We ran r2SCAN with a full core hole on an O atom (of a hydroxyl; neighbours Zn at 1.98 Å (which has 4 O), Zn at 2.15 Å (5 O), In at 2.33 Å (6 O); H at 0.983 Å; 0.98 Å from the defect) at interstitial H (charge +1; as a hydroxyl; nearest metals Zn at 2.4 Å, Zn at 2.4 Å, Zn at 2.5 Å, In at 2.8 Å and Ga at 2.8 Å) in amorphous In-Ga-Zn oxide (In:Ga:Zn = 1:3:6) (1 eV broadening, energy scale calibrated to ZnO's measured peak) (remark: not checked against measurements; a learned potential made the glass; includes a lasting rearrangement of the glass) and found that its O K-edge absorption cross section at the 1st of 2 peaks is 1.19 Mb and its O K-edge XAS peak cross-section (peak 2 of 2) is 1.40 Mb.
When the reaction AsH3(g) → AsH2* + H* (dissociative adsorption; AsH2 goes to the Ga atom and H to the As atom) at two bonded surface atoms (bare Ga and bare As) on clean GaAs(110) surface under +1.5% in-plane strain (1.39 nm² cell) is calculated with r2SCAN+rVV10, the As-Ga bond length of the newly formed bond in the product is 2.43 angstrom and the H-As bond length of the newly formed bond in the product is 1.51 angstrom.
When an In atom (bonded to 6 O; 3.96 Å from the defect) at an O vacancy with one H 3.5 Å away (charge -1; as H on metal; the missing O was bonded to 3 In and 1 Zn; the metals nearest to the vacant site are In at 1.9 Å, In at 2.2 Å, In at 2.2 Å, In at 2.4 Å and Zn at 2.9 Å) in amorphous In-Ga-Zn oxide (In:Ga:Zn = 4:2:3) is calculated with LAK on r2SCAN geometries (remark: such values missed their lab check, which had only other elements; a learned potential made the glass; it may ionize in a larger cell; metals trap two of the electrons, and in HSE06 such forms are almost never as stable as charge +1), the ¹¹⁵In quadrupole coupling C_Q (eQV_zz/h) is 220 MHz.
We ran r2SCAN+rVV10 on the reaction GaCH3(g) + H* → GaH(CH3)* (insertion in a surface bond) at a surface Ge atom next to Ge on H-covered Si(001)-2×1 (2.36 nm² cell) and found that its change in zero-point energy from the adsorbed initial state to the transition state is -0.02 eV, its zero-point vibrational energy (ZPVE) correction to the transition state energy with respect to the isolated reactants is 0.02 eV, its zero-point correction to the adsorption energy of the unreacted molecule is 0.04 eV and its ZPE correction to ΔEr, separated reactants → product is 0.06 eV.
We ran PBEsol on Zn randomly substituted for Si in TiSi2 (titanium disilicide) in Fddd, no. 70 (6.2 per 100 lattice sites, or 9% of the Si sites) and found that its smallest nearest-neighbour separation between zinc atoms is 2.60 angstrom, its shortest Zn–Ti distance is 2.57 angstrom, its shortest Zn–Si distance is 2.51 angstrom, its smallest nearest-neighbour separation between titanium atoms is 3.02 angstrom, its shortest Ti–Si distance is 2.49 angstrom and its smallest nearest-neighbour separation between silicon atoms is 2.48 angstrom.
When an O atom (bonded to 2 In and 3 Zn; to 2 In and 4 Zn without the defect; 2.59 Å from the defect) at interstitial H (charge +1; as a hydroxyl; nearest metals Zn at 2.2 Å, In at 2.5 Å, Zn at 2.5 Å, In at 2.5 Å and In at 2.6 Å) in amorphous In-Ga-Zn oxide (In:Ga:Zn = 5:1:6) is calculated with r2SCAN (remark: such values missed their lab check; a learned potential made the glass), the ¹⁷O QCC (C_Q) is 2.97 MHz and the electric field gradient asymmetry parameter is 0.43.
We ran HSE06 on the Ti_Mg–V_O complex in MgO (magnesia) in Fm-3m, no. 225 (charge -1, spin 3/2, about C4v symmetry, nucleus: O with 5 Mg at 2.01 to 2.12 Å and 1 Ti at 2.24 Å, 2.24 Å from the atom with the most spin, mean of 4 alike) and found that its ¹⁷O Fermi contact term is -1.59 MHz, its anisotropic part b of the ¹⁷O hyperfine interaction (A∥ = a_iso + 2b) is 1.30 MHz, its e²qQ/h for ¹⁷O is 0.26 MHz, its asymmetry parameter η is 0.47, its atomic spin population (Voronoi partitioning) is 0.067 electrons and its site-projected net spin of p character (PAW sphere) is 0.019 electrons.
When an O atom (bonded to 2 Ga and 1 Zn; 3.18 Å from the defect) at an O vacancy (charge 0; the missing O was bonded to 1 Ga and 3 Zn; nearest metals Zn at 1.5 Å, Zn at 1.6 Å, Zn at 1.9 Å, Ga at 1.9 Å and Zn at 3.7 Å) in a-GaZnO (Ga:Zn = 1:1) is calculated with r2SCAN (remark: such values missed their lab check; a learned potential made the glass), the ¹⁷O QCC (C_Q) is 6.11 MHz and the electric field gradient asymmetry parameter is 0.26.
We ran r2SCAN on an extra Be atom in organosilicate glass (SiCOH) with two methyl groups to three Si (charge +2, Fermi level at mid-gap, mean over cells' lowest sites) (remark: not checked against measurements; the glass is a bond-switching model) and found that its formation energy in the Be-rich limit (bulk Be reference) is 1.72 eV and its incorporation energy relative to an isolated Be atom is -2.07 eV.
When Nb on Hf's site next to S on O's site in monoclinic HfO2 in P21/c (charge -1, spin 1, on the O site with 3 Hf at a mean 2.08 Å, about C1 symmetry, nucleus: O with 3 Hf at 2.12 to 2.23 Å and 1 Nb at 2.24 Å, 2.24 Å from the atom with the most spin) is calculated with DD-PBE0 on HSE06 geometries, the ¹⁷O Fermi contact term is 1.30 MHz, the anisotropic part b of the ¹⁷O hyperfine interaction (A∥ = a_iso + 2b) is 1.61 MHz, the e²qQ/h for ¹⁷O is -1.47 MHz and the atomic spin population (Voronoi partitioning) is 0.056 electrons.
We ran HSE06 on the N_B defect in hexagonal boron nitride (net spin 0 μB at charge +2 and 1 μB at charge +1) and found that its ΔQ (+2/+1) is 0.46 amu^½ Å and its maximum displacement of any atom between the q = +2 and q = +1 geometries is 0.05 angstrom.
We ran r2SCAN+rVV10 on a bilayer of α-In2Se3-type In2Te3 (fourfold side down) on α-In2Se3-type In2Te3 (fourfold side up) in AcBbA CbBaC stacking (sites lettered from the bottom, anions in capitals) (remark: not checked against measurements) and found that its VB maximum at 0.29 of the Γ-to-M segment (upper vacuum level set to zero) is -5.789 eV, its proportion of the valence-band-edge state localised in layer 1 from the bottom is 50 %, its proportion of the valence-band-edge state localised in layer 2 from the bottom is 50 %, its EC(Γ) − E_vac,top is -4.996 eV, its fraction of the CBM state localized on layer 1 from the bottom is 50 % and its fraction of the CBM state localized on layer 2 from the bottom is 50 %.
We ran r2SCAN on the F_Te defect in zinc-blende cadmium(II) telluride in F-43m, no. 216 (net spin 1 μB at charge 0 and 0 μB at charge -1) (remark: one charge is never the lowest (negative U); it has rearranged away from the named sites) and found that its ΔQ (0/-1) is 8.24 amu^½ Å and its maximum displacement of any atom between the q = 0 and q = -1 geometries is 0.66 angstrom.
We ran r2SCAN on the P_i defect in TiAlN2 in I41/amd, no. 141 (most stable site, P takes a site of N and pushes that atom out, P next to 3 Al and 3 Ti and 2 N, host N displaced off the lattice sites, P taken from PH3 with release of H2) (remark: not checked against measurements; the small cell strains the interstitial, raising its energy) and found that its E_sol (no ZPE) is 7.67 eV and its zero-point-corrected energy of solution ΔE_sol is 7.51 eV.
When an Se-substituted two-Si-backed N dangling bond in the interface region of Si3N4 on polar Al0.25Ga0.75N surfaces (3.3 Å into the amorphous Si3N4 from interface 1, the metal face, (0001), of Al0.25Ga0.75N against Si3N4) is calculated with TASK (remark: one site in one model; a metastable level in HSE06; includes a wider rearrangement of the stack; the same calculation in HSE06 missed its lab check), the thermodynamic charge-state transition energy (0/-1) from the valence band top of Al0.25Ga0.75N is 3.66 eV and the thermodynamic charge-state transition energy (-1/-2) from the valence band top of Al0.25Ga0.75N is 3.46 eV.
When the Co_Al defect in α-aluminium oxide (charge +1, spin 1/2, about C3 symmetry, nucleus: O with 4 Al at 1.84 to 1.98 Å, 3.52 Å from the atom with the most spin, mean of 3 alike) is calculated with HSE06, the ¹⁷O Fermi contact term is -0.59 MHz, the anisotropic part b of the ¹⁷O hyperfine interaction (A∥ = a_iso + 2b) is -0.45 MHz, the e²qQ/h for ¹⁷O is 2.38 MHz, the asymmetry parameter η is 0.52, the atomic spin population (Voronoi partitioning) is 0.001 electrons and the site-projected net spin of p character (PAW sphere) is 0.001 electrons.
We ran DD-r2SCAN on Ru on Zn's site in wurtzite ZnO in P63mc (net spin 0 μB at charge +2 and 1 μB at charge +1, in a metastable form at charge +1) and found that its E(2+/+) - E_VBM is 2.03 eV and its E_CBM - E(2+/+) is 1.32 eV.
We ran r2SCAN+rVV10 on the band of the O-H stretch of hydrogen-bonded OH bonded to Si (2 modes per cell) at the reacting site before the step O-Hf(C5H5)(OH)2* + H2O → O-Hf(OH)3* + CpH (earlier: HfCp(NMe2)3 binds at O-H and loses NMe2 as HNMe2, then H2O replaces the grafted group's NMe2 with OH, releasing HNMe2 (twice)) on α-cristobalite SiO2(101) slab bearing 4.9 single silanols (≡Si-OH) per square nanometer of surface (1.6 nm² cell) (remark: such values missed their lab check in r2SCAN+rVV10) and found that its intensity-weighted centroid of the harmonic frequencies is 3375 cm-1 and its vibrational wavenumber in the harmonic approximation with hydrogen exchanged for deuterium is 2464 cm-1.
When an O atom (bonded to 1 In, 1 Ga and 1 Zn; 3.12 Å from the defect) at an O vacancy holding one H (charge -1; as H on metal; the missing O was bonded to 2 In and 1 Ga; nearest metals Zn at 1.6 Å, Ga at 1.7 Å, In at 2.3 Å, In at 2.5 Å and In at 3.7 Å) in amorphous multicomponent oxide with In, Ga and Zn cations in a mole ratio of 1:2:1 is calculated with HSE06 on r2SCAN geometries (remark: such values missed their lab check; a learned potential made the glass; metals trap two of the electrons, and in HSE06 such forms are almost never as stable as charge +1), the ¹⁷O QCC (C_Q) is 5.61 MHz.
When interstitial N in HfZrO4 in Pc (net spin 1 μB at charge -2 and 0 μB at charge -3) is calculated with HISS (remark: one charge is never the lowest (negative U); the same atoms are lower as another defect; such values missed their lab check), the relaxation energy in charge state -2, from the equilibrium geometry of charge state -3 is 1.61 eV, the Huang-Rhys parameter for charge state -2, from the relaxed geometry of charge state -3 is 48, the effective phonon energy ħΩ in charge state -2, along the -2/-3 configuration coordinate is 29 meV, the relaxation energy in charge state -3, from the equilibrium geometry of charge state -2 is 1.78 eV, the Huang-Rhys parameter for charge state -3, from the relaxed geometry of charge state -2 is 49 and the effective phonon energy ħΩ in charge state -3, along the -2/-3 configuration coordinate is 33 meV.
We ran r2SCAN on an O atom (bonded to 3 In; 3.13 Å from the defect) at interstitial H (charge +1; as a hydroxyl; nearest metals In at 2.6 Å, In at 2.7 Å, In at 3.1 Å, In at 3.3 Å and In at 3.4 Å) in In2O3 (amorphous) (remark: such values missed their lab check; a learned potential made the glass; includes a lasting rearrangement of the glass) and found that its ¹⁷O QCC (C_Q) is 3.74 MHz and its electric field gradient asymmetry parameter is 0.65.
When MoBr4 adsorbed on Mo(110) precovered with 7.1 CH3 per nm² (1.12 nm² cell) is calculated with optB88-vdW//rev-vdW-DF2 (remark: the same calculation in rev-vdW-DF2 missed its lab check on clean surfaces; an adsorbed state may be short-lived; it may split as it lands), the change in adsorbate binding energy from the clean surface (positive = weakened, negative = strengthened) is 4.86 eV.
We ran HISS on the P_Si–V_C complex in 4H-carborundum in P63mc, no. 186 (on the hexagonal site of Si and the quasi-cubic site of C, net spin 0 μB at charge +3 and 1 μB at charge +2, in a metastable form at charge +2) (remark: the pair isn't bound at some charges; such values missed their lab check) and found that its Eem^vert (e⁻ capture, initial q = +3) is 2.10 eV, its Franck-Condon photoionization energy for electron release from charge +2 is 3.32 eV, its vertical optical emission energy, defect to valence band, charge +2 before capture is 0.36 eV and its vertical optical transition energy for hole ionization at q = +3 is 1.58 eV.
We ran DD-PBE0 on fluorine incorporated in place of oxygen in a low-density amorphous InGaZnO4 network (mass density 4.75 g/cm³) (at an O site originally bonded to Zn at 2.06 Å, In at 2.07 Å, In at 2.09 Å) (remark: a learned potential made the glass; not checked against measurements; one site in one model) and found that its Fermi level, counted upwards from the conduction band minimum, at which the ion takes two electrons and parts into a neutral O vacancy and a distant ion (charge +1) is -0.92 eV.